DFT results

At the HSE06 on r2SCAN+rVV10 geometries level, a free-standing (101) film of 8 cation layers cut from polar orthorhombic (Pca21) ZrO2 (polar axis c, at +3% biaxial strain, with 1 × (OH⁻ added on the positive face and H⁺ added on the negative face) per 39 Å² cell) (remark: not checked against measurements; sensitive to the arrangement of H; the k-mesh can miss a band edge) shows an ionisation energy (polarization's positive face) of 7.80 eV, an ionisation energy (polarization's negative face) of 6.02 eV, an electron affinity (polarization's positive face) of 3.36 eV, an electron affinity (polarization's negative face) of 1.59 eV and a theoretical band gap (counting any surface states) of 4.43 eV.
At the one-shot HSE06 on r2SCAN+rVV10 orbitals and geometries level, a free-standing HfO2 slab (parent phase: polar orthorhombic Pca21, orientation: (101), cation layers: 8) (P ∥ c, OH⁻(ads) on the P+ face and H⁺(ads) on the P− face, 1 of each per 36 Å² cell) (remark: not checked against measurements; sensitive to the arrangement of H; the k-mesh can miss a band edge) shows an ionisation energy (polarization's positive face) of 7.02 eV, an ionisation energy (polarization's negative face) of 6.82 eV, an electron affinity (polarization's positive face) of 1.58 eV, an electron affinity (polarization's negative face) of 1.38 eV and a theoretical band gap (counting any surface states) of 5.44 eV.
According to r2SCAN+rVV10, a substrate-free Hf0.5Zr0.5O2 film 8 cation layers thick, cut parallel to the (112) plane of the tetragonal P42/nmc crystal (hkl relative to a 3.6 Å × 3.6 Å × 5.2 Å cell, alternating Hf and Zr cation planes, unpassivated) (remark: not checked against measurements; the film left that phase as it relaxed, and what it became depends on the search; the k-mesh can miss a band edge) has an ionisation energy (mean of both faces) of 5.84 eV, an electron affinity (mean of both faces) of 1.82 eV and a theoretical band gap (counting any surface states) of 4.02 eV.
At the r2SCAN+rVV10 level, a self-standing TiO2(001) film of 6 cationic layers derived from the bulk brookite structure (hkl in the 9.2 × 5.4 × 5.1 Å cell setting, NH-for-O substitution at 2 per 50 Å² on each face) (remark: not checked against measurements; sensitive to the arrangement of H; the k-mesh can miss a band edge) shows an ionisation energy (mean of both faces) of 6.81 eV, an electron affinity (mean of both faces) of 4.01 eV and a theoretical band gap (counting any surface states) of 2.80 eV.